## B on Si's site with added H near the interface of HfO2/SiO2 on Si0.75Ge0.25(001) strained to Si, 0.0 Å into the Si0.75Ge0.25 from interface 1, the upper (001) face of Si0.75Ge0.25 against SiO2
HSE06 results
remark: one site in one model; not checked against measurements
H binding energy, E_F at the valence band top of Si₀.₇₅Ge₀.₂₅, reference interstitial H 6.6 Å into Si₀.₇₅Ge₀.₂₅, positive when bound: 1.97 eV
binding energy (positive if bound) relative to interstitial H 6.6 Å into the Si₀.₇₅Ge₀.₂₅, Fermi level at mid-gap of Si₀.₇₅Ge₀.₂₅: 2.30 eV
binding energy (positive if bound) relative to interstitial H 6.6 Å into the Si₀.₇₅Ge₀.₂₅, Fermi level at the CBM of Si₀.₇₅Ge₀.₂₅: 1.47 eV